[r2SCAN+rVV10] polar orthorhombic (Pca21) Hf₀.₅Zr₀.₅O₂ with Mn on 9.38% of the cation sites and compensating vacancies on 4.69% of the O sites, 0 GPa, Zr₁₅Hf₁₄Mn₃O₆₁ quasirandom supercell, single configuration (remark: not checked against measurements): direction-averaged optical permittivity = 4.86
[r2SCAN+rVV10] Cd-doped tetragonal (P42/nmc) ZrO₂ with Cd on 6.25% of cation sites and compensating vacancies on 3.12% of O sites, 0 GPa, Zr₃₀Cd₂O₆₂ quasirandom supercell, single configuration (remark: not checked against measurements): direction-averaged optical permittivity = 5.04
[r2SCAN+rVV10] P42/nmc-phase HfO₂ with 6.25% La and 3.12% Ce cation substitution, compensated by vacancies on 1.56% of the O sites, 0 GPa, Hf₂₉La₂CeO₆₃ quasirandom supercell, single configuration (remark: not checked against measurements; the tetragonal cell is distorted, and is tetragonal only on average): direction-averaged optical permittivity = 4.82
[DFT-HSE06] Sm-doped tetragonal (P42/nmc) ZrO₂ with Sm on 18.8% of cation sites and compensating vacancies on 4.69% of O sites, 0 GPa, Zr₂₆Sm₆O₆₁ quasirandom supercell, single configuration (remark: not checked against measurements; the tetragonal cell is distorted, and is tetragonal only on average; the cell is held, and may deform if free; nearer to cubic than to tetragonal): direction-averaged optical permittivity = 4.55
[r2SCAN+rVV10] Pca2_1 HfO₂:(Al,Ce) with 6.25% Al and 3.12% Ce on the cation sublattice and 1.56% charge-compensating V_O on the O sublattice, 0 GPa, Hf₂₉Al₂CeO₆₃ quasirandom supercell, single configuration (remark: not checked against measurements): direction-averaged optical permittivity = 4.74
[DFT-PBEsol] La/W co-substituted Hf₀.₅Zr₀.₅O₂ (monoclinic, P21/c) with cation fractions of 12.5% and 6.25%, respectively, 0 GPa, Hf₁₃Zr₁₃La₄W₂O₆₄ quasirandom supercell, single configuration (remark: not checked against measurements; the monoclinic phase is strongly distorted): direction-averaged optical permittivity = 5.19
[r2SCAN+rVV10] Sn-doped tetragonal HfO₂ (P42/nmc) with 6.25% of the cation sites substituted, in-plane cell vectors of the polar phase's (111) plane scaled by -2% biaxial strain, own orientation of lowest energy, one special quasi-random Hf₃₀Sn₂O₆₄ cell (remark: not checked against measurements; the tetragonal cell is distorted, and is tetragonal only on average): direction-averaged optical permittivity = 4.62
[DFT (LDA)] cation–anion co-doped tetragonal Hf₀.₅Zr₀.₅O₂ (P42/nmc) with Y on 6.25% of cation sites and F on 3.12% of anion sites, 0 GPa, Hf₁₅Zr₁₅Y₂O₆₂F₂ quasirandom supercell, single configuration (remark: not checked against measurements): direction-averaged optical permittivity = 5.26
[r2SCAN+rVV10] polar orthorhombic (Pca21) Hf0.5Zr0.5O2 with Sr on 6.25% of the cation sites and compensating vacancies on 3.12% of the O sites, (111) film at +2% biaxial strain, one quasi-random Hf15Zr15Sr2O62 cell (remark: not checked against measurements): direction-averaged optical permittivity = 4.76
[DFT-HSE06] monoclinic (P21/c) Hf₀.₅Zr₀.₅O₂ with La on 6.25% of cation sites and F on 3.12% of anion sites, 0 GPa, Hf₁₅Zr₁₅La₂O₆₂F₂ quasirandom supercell, single configuration (remark: not checked against measurements): direction-averaged optical permittivity = 4.31
[DFT-PBEsol] tetragonal (P42/nmc) HfO₂ doped with Sn on 3.12% of the cation sites, plus uncompensated vacancies on 1.56% of the O sites, 0 GPa, Hf₃₁SnO₆₃ quasirandom supercell, single configuration (remark: not checked against measurements; the cell is held, and may deform if free): direction-averaged optical permittivity = 5.26
[r2SCAN+rVV10] cation-codoped polar orthorhombic ZrO₂ containing Ca (3.12% of cation sites) and Ta (6.25% of cation sites), 0 GPa, Zr₂₉Ta₂CaO₆₄ quasirandom supercell, single configuration (remark: not checked against measurements): direction-averaged optical permittivity = 5.06
[DFT (LDA)] tetragonal (P42/nmc) Hf0.5Zr0.5O2 with Gd on 6.25% of the cation sites and compensating vacancies on 1.56% of the O sites, clamped to the polar phase's (001) plane at +1% biaxial strain, in its own lowest orientation, one quasi-random Hf15Zr15Gd2O63 cell (remark: not checked against measurements; the tetragonal cell is distorted, and is tetragonal only on average): direction-averaged optical permittivity = 5.23
[DFT-PBEsol] Ca-doped tetragonal (P42/nmc) HfO₂ with Ca on 3.12% of cation sites and compensating vacancies on 1.56% of O sites, in-plane cell vectors of the polar phase's (111) plane scaled by -2% biaxial strain, own orientation of lowest energy, one special quasi-random Hf₃₁CaO₆₃ cell (remark: not checked against measurements; the tetragonal cell is distorted, and is tetragonal only on average; the atoms moved further after the cell was relaxed, which leaves some stress): direction-averaged optical permittivity = 4.86
[DFT (LDA)] P42/nmc-phase Hf₀.₅Zr₀.₅O₂ with 6.25% La and 3.12% Si cation substitution, compensated by vacancies on 1.56% of the O sites, 0 GPa, Zr₁₅Hf₁₄La₂SiO₆₃ quasirandom supercell, single configuration (remark: not checked against measurements): direction-averaged optical permittivity = 5.29
[DFT-PBEsol] Ge-doped Pca21 ZrO₂, 12.5% of cation sites, with (100)-layered dopants occupying adjacent cation planes in sequence, relaxed lattice, Zr₂₈Ge₄O₆₄ simulation cell (remark: not checked against measurements): direction-averaged optical permittivity = 5.45
[DFT-r2SCAN] Mg/Ta co-substituted HfO₂ (monoclinic, P21/c) with cation fractions of 6.25% and 12.5%, respectively, 0 GPa, Hf₂₆Ta₄Mg₂O₆₄ quasirandom supercell, single configuration (remark: not checked against measurements): direction-averaged optical permittivity = 4.59
[r2SCAN+rVV10] cation-codoped polar orthorhombic HfO₂ containing Sc (6.25% of cation sites) and W (3.12% of cation sites), 0 GPa, Hf₂₉Sc₂WO₆₄ quasirandom supercell, single configuration (remark: not checked against measurements): direction-averaged optical permittivity = 4.81
[DFT-r2SCAN] Pca2_1 ZrO₂:(Gd,Sc) with 3.12% Gd and 3.12% Sc on the cation sublattice and 1.56% charge-compensating V_O on the O sublattice, 0 GPa, Zr₃₀GdScO₆₃ quasirandom supercell, single configuration (remark: not checked against measurements): direction-averaged optical permittivity = 4.97
[r2SCAN+rVV10] tetragonal (P42/nmc) HfO2 with Y on 6.25% of the cation sites and Nb on 6.25% of the cation sites, clamped to the polar phase's (001) plane at -2% biaxial strain, in its own lowest orientation, one quasi-random Hf28Y2Nb2O64 cell (remark: not checked against measurements; the tetragonal cell is distorted, and is tetragonal only on average): direction-averaged optical permittivity = 4.75
[r2SCAN+rVV10] polar orthorhombic (Pca21) ZrO2 with Te on 12.5% of the cation sites, stress-free, one quasi-random Zr28Te4O64 cell (remark: not checked against measurements): direction-averaged optical permittivity = 5.31
[DFT-PBEsol] Ti-substituted HfO₂ (monoclinic, P21/c) with a Ti cation fraction of 6.25%, 0 GPa, Hf₃₀Ti₂O₆₄ quasirandom supercell, single configuration (remark: not checked against measurements): direction-averaged optical permittivity = 5.09
[DFT-PBEsol] polar orthorhombic (Pca21) ZrO₂ with Sb on 6.25% of the cation sites and compensating vacancies on 1.56% of the O sites, 0 GPa, Zr₃₀Sb₂O₆₃ quasirandom supercell, single configuration (remark: not checked against measurements): direction-averaged optical permittivity = 5.67
[DFT-r2SCAN] tetragonal (P42/nmc) HfO2 with Ti on 9.38% of the cation sites, stress-free, one quasi-random Hf29Ti3O64 cell (remark: not checked against measurements; the tetragonal cell is distorted, and is tetragonal only on average; the cell is held, and may deform if free): direction-averaged optical permittivity = 4.82
[DFT (LDA)] polar orthorhombic (Pca21) HfO₂ with Ni on 3.12% of the cation sites and compensating vacancies on 1.56% of the O sites, 0 GPa, Hf₃₁NiO₆₃ quasirandom supercell, single configuration (remark: not checked against measurements): direction-averaged optical permittivity = 5.18
[DFT (LDA)] monoclinic (P21/c) ZrO2 with Pb on 9.38% of the cation sites and compensating vacancies on 4.69% of the O sites, stress-free, one quasi-random Zr29Pb3O61 cell (remark: not checked against measurements): direction-averaged optical permittivity = 5.58
[DFT-r2SCAN] P21/c monoclinic phase of ZrO₂ with Tm dopants at 12.5% of cation sites and charge-neutralizing O vacancies at 3.12% of sites, 0 GPa, Zr₂₈Tm₄O₆₂ quasirandom supercell, single configuration (remark: not checked against measurements): direction-averaged optical permittivity = 4.65
[DFT-r2SCAN] P42/nmc-phase HfO₂ with 12.5% La and 6.25% Ge cation substitution, compensated by vacancies on 3.12% of the O sites, 0 GPa, Hf₂₆La₄Ge₂O₆₂ quasirandom supercell, single configuration (remark: not checked against measurements; the tetragonal cell is distorted, and is tetragonal only on average): direction-averaged optical permittivity = 4.60
[DFT-r2SCAN] Nb-substituted orthorhombic Pca2_1 ZrO₂ (Nb on 12.5% of cation sites) compensated by vacancies on 3.12% of cation sites, 0 GPa, Zr₂₇Nb₄O₆₄ quasirandom supercell, single configuration (remark: not checked against measurements): direction-averaged optical permittivity = 5.14
[DFT-PBEsol] Ta/N co-substituted polar orthorhombic ZrO₂, Ta at 3.12% of the cation sublattice and N at 1.56% of the anion sublattice, 0 GPa, Zr₃₁TaO₆₃N quasirandom supercell, single configuration (remark: not checked against measurements): direction-averaged optical permittivity = 5.61
[r2SCAN+rVV10] m-phase ZrO₂ (space group P21/c) with 12.5% Si on the cation sublattice in a clustered, adjacent-site configuration, relaxed lattice, Zr₂₈Si₄O₆₄ simulation cell (remark: not checked against measurements; the monoclinic phase is strongly distorted): direction-averaged optical permittivity = 4.65
[r2SCAN+rVV10] Ge-doped tetragonal ZrO₂ (P42/nmc) with 6.25% of the cation sites substituted, in-plane cell vectors of the polar phase's (001) plane scaled by +2% biaxial strain, own orientation of lowest energy, one special quasi-random Zr₃₀Ge₂O₆₄ cell (remark: not checked against measurements; the tetragonal cell is distorted, and is tetragonal only on average): direction-averaged optical permittivity = 4.89